First-principles data

r²SCAN gives the (11-20) surface of Mn3Fe5 (space group R-3m) (6.1 Å film) (remark: doubtful: it includes the strain energy of another functional's geometry) a surface energy per unit area of 1.00 J m-2.
GGA-PBEsol predicts that the (10-10) facet of TiMnGaC (space group P63mc) (5.1-Å-thick slab) has a surface energy per unit area of 2.49 J m-2.
GGA-PBEsol predicts that the (010) facet of Cu2GeSSe2 (space group Imm2) (11.5-Å-thick slab) has a surface energy per unit area of 0.31 J m-2.
MACE-MPA-0 (machine-learned potential) gives the (110) surface of V8AlGe2 (space group C2/m) (7.9 Å film) a surface energy per unit area of 2.36 J m-2.
r²SCAN gives the (101) surface of Sc2NbSi2 (space group P4/mbm) (13.0 Å film) a surface energy per unit area of 2.03 J m-2.
GGA-PBEsol gives the (11-20) facet of BaZn2Sb2 (space group P-3m1) (6.8-Å-thick slab) a surface energy per unit area of 0.47 J m-2.
r2SCAN+rVV10 predicts that the (10-11) surface of Ti (space group P6/mmm) (15.9 Å film) has a surface energy per unit area of 2.42 J m-2. In experiments on Ti (phase not stated), the mean surface energy is 1.7 J/m² (high temperature, printed temperature unit doubtful).
BEEF-vdW gives the (100) facet of inverse trirutile Cr2WO6 (space group P42/mnm) (9.1-Å-thick slab) (remark: not the ground state; doubtful: it includes the strain energy of another functional's geometry) a surface energy per unit area of 1.19 J m-2.
MACE-MPA-0 (machine-learned potential) gives the (110) facet of Zr4ZnIn (space group C2/m) (3.6-Å-thick slab) a surface energy per unit area of 1.59 J m-2.
r²SCAN predicts that the (001) facet of Au3Ag2In2 (space group P-1) (13.2-Å-thick slab) has a surface energy per unit area of 0.77 J m-2.
r2SCAN+rVV10 predicts that the (110) surface of WO2 (space group Fm-3m) (5.2 Å film) (remark: doubtful: it includes the strain energy of another functional's geometry) has a surface energy per unit area of 1.94 J m-2.
SOGGA gives the (100) surface of Pd3Sn (space group I4/mmm) (4.1 Å film) (remark: doubtful: it includes the strain energy of another functional's geometry) a surface energy per unit area of 1.70 J m-2.
GGA-PBEsol gives the (100) facet of BaMgAu2Ga (space group I-4m2) (8.9-Å-thick slab) a surface energy per unit area of 0.82 J m-2.
PBEsol+D3 predicts that the (11-20) facet of ordered In0.75Al0.25N (space group R-3m) (4.8-Å-thick slab) (remark: doubtful: it includes the strain energy of another functional's geometry) has a surface energy per unit area of 2.27 J m-2.
HSE predicts that the (001) facet of Ti2NbCo3 (space group Imma) (5.9-Å-thick slab) (remark: doubtful: it includes the strain energy of another functional's geometry) has a surface energy per unit area of 2.70 J m-2.
DFT-LDA predicts that the (010) facet of HfZr2N (space group Immm) (4.4-Å-thick slab) has a surface energy per unit area of 2.04 J m-2.
DFT-LDA gives the (101) facet of Zn2SiO4 (space group I-42m) (4.0-Å-thick slab) (remark: doubtful: it includes the strain energy of another functional's geometry) a surface energy per unit area of 0.82 J m-2.
r²SCAN gives the (010) facet of Ni3Te2Se4 (space group C2/m) (5.5-Å-thick slab) a surface energy per unit area of 0.59 J m-2.
r2SCAN+rVV10 predicts that the (100) facet of MnNiCu2 (space group I-4m2) (7.2-Å-thick slab) (remark: doubtful: it includes the strain energy of another functional's geometry) has a surface energy per unit area of 2.22 J m-2.
MACE-MPA-0 (machine-learned potential) predicts that the (110) surface of Pt3Cu2 (space group P4/m) (12.9 Å film) has a surface energy per unit area of 1.92 J m-2.
BEEF-vdW gives the (010) facet of YPtAg (space group Cmcm) (9.5-Å-thick slab) (remark: doubtful: it includes the strain energy of another functional's geometry) a surface energy per unit area of 1.51 J m-2.
GGA-PBEsol predicts that the (100) facet of BeAg2SnS4 (space group I-4) (11.3-Å-thick slab) has a surface energy per unit area of 0.72 J m-2.
GGA-PBEsol predicts that the (010) facet of CsRbHOCl (space group Cm) (8.6-Å-thick slab) has a surface energy per unit area of 0.22 J m-2.
PET-OMat-S (machine-learned potential) gives the (0001) facet of Fe3Ni (space group R-3m) (4.0-Å-thick slab) a surface energy per unit area of 2.53 J m-2.
r²SCAN predicts that the (101) facet of CaNi4Sn2 (space group I4/mcm) (5.4-Å-thick slab) has a surface energy per unit area of 1.27 J m-2.
BLYP predicts that the (001) facet of La3Pt4Ge2 (space group C2/m) (16.5-Å-thick slab) (remark: doubtful: it includes the strain energy of another functional's geometry) has a surface energy per unit area of 0.66 J m-2.
GGA-PBEsol predicts that the (100) facet of YPd3Au4 (space group Immm) (9.9-Å-thick slab) has a surface energy per unit area of 1.50 J m-2.
HSE predicts that the (110) facet of Sc2RuNi (space group Fm-3m) (8.9-Å-thick slab) (remark: doubtful: it includes the strain energy of another functional's geometry) has a surface energy per unit area of 1.88 J m-2.
r²SCAN gives the (001) facet of CoPd2 (space group Immm) (16.2-Å-thick slab) a surface energy per unit area of 1.72 J m-2.
r2SCAN+SOC predicts that the (001) facet of TaSn (space group P213) (10.8-Å-thick slab) has a surface energy per unit area of 1.43 J m-2.
GGA-PBEsol gives the (100) surface of Y2IrNiAl (space group Imm2) (6.2 Å film) a surface energy per unit area of 1.57 J m-2.
TM gives the (100) surface of In5PAs2Sb2 (space group I-4m2) (8.8 Å film) (remark: doubtful: it includes the strain energy of another functional's geometry) a surface energy per unit area of 0.50 J m-2.